VBr3 (vanadium(III) bromide) (space group C2/c) by r2SCAN+U+rVV10 shifted to the HSE06 gap → n(0) 2.09, electronic contribution to the dielectric constant 4.38, RI at 589 nm 2.22, Δn(λ → ∞) 0.181, Δn at 589 nm 0.244, threshold energy for direct absorption of 1 per micrometer 2.64 eV